Computed values

compound & space group & method & bulk modulus [GPa] \\
\hline
GaAl4P5 & I-4 & PET-OMAD-S+D3(BJ) (machine-learned potential) & 87 \\
Zr$_{2}$WAu & Fm$\bar{3}$m & HSE12s & 164 \\
LiGaS$_{2}$ & I$\bar{4}$2d & rev-vdW-DF2 & 45 \\
Ca$_{2}$Ag$_{3}$Ga & Cm & PBEsol & 59 \\
Hf2AlB6 & P6/mmm & PBEsol & 241 \\
Ba2SrAl2As4 & C2/m & PBEsol & 42 \\
MnRhCoSi & F-43m & MACE-MPA-0 (machine-learned potential) & 206 \\
BaMgCu$_{2}$P$_{2}$ & P$\bar{3}$m1 & PET-MAD-S 1.6 (machine-learned potential) & 75 \\
CoFI & P2$_{1}$/m & rVV10 & 24 \\
Mg$_{2}$Cu$_{3}$Ge & R$\bar{3}$m & PET-OMat-S (machine-learned potential) & 87 \\
TaW$_{2}$B$_{6}$ & R$\bar{3}$m & PET-OMAD-S (machine-learned potential) & 290 \\
Sc2SeTe & R-3m & LDA & 86 \\
CaNi$_{3}$Al$_{2}$ & P6/mmm & HSE06 & 110 \\
TiVAl2 & I4/mmm & PET-MAD-S 1.6 (machine-learned potential) & 121 \\
Pd$_{4}$Sn & Cmmm & PBEsol & 157 \\
Mg$_{2}$HgZnS$_{4}$ & P3m1 & PBEsol & 62 \\